Calculated properties

According to r²SCAN, BaIrSbO<sub>6</sub>(10-10) [P312, no. 149] (outermost layer Sb, subsurface 2 O and, on the other side, outermost layer BaO<sub>2</sub>, subsurface Ir) has a mean surface excess energy per unit area of 1.01 J m⁻², an E<sub>CBM</sub> − E<sub>SS</sub> (lowest unoccupied surface state) of 0.19 eV and a mean surface stress (f<sub>xx</sub> + f<sub>yy</sub>)/2 (tension positive) of 0.4 N/m. At the r²SCAN level, MgNiIr(0 1 1) [Imma, no. 74] (outermost layer a half-occupied layer of Mg, subsurface Ir and, on the other side, outermost layer a half-occupied layer of Mg, subsurface Ni<sub>2</sub>Ir) shows a mean surface excess energy per unit area of 2.03 J m⁻² and a mean surface stress (f<sub>xx</sub> + f<sub>yy</sub>)/2 (tension positive) of 2.0 N/m. According to r²SCAN+rVV10, Tb<sub>6</sub>CoTe<sub>2</sub>(0 0 1) [Pmc2<sub>1</sub>, no. 26] (outermost layer a half-occupied layer of Tb, subsurface Tb and Tb and, on the other side, outermost layer a half-occupied layer of Tb, subsurface Tb and Te) has a mean surface excess energy per unit area of 1.05 J m⁻² and a mean surface stress (f<sub>xx</sub> + f<sub>yy</sub>)/2 (tension positive) of 0.6 N/m. At the r²SCAN level, Sc<sub>3</sub>MgIn<sub>4</sub>(0 0 1) [I4/mmm, no. 139] (outermost layer 2 In, subsurface Sc and, on the other side, outermost layer ScMg, subsurface 2 In) shows a mean surface excess energy per unit area of 1.25 J m⁻² and a mean surface stress (f<sub>xx</sub> + f<sub>yy</sub>)/2 (tension positive) of 0.2 N/m.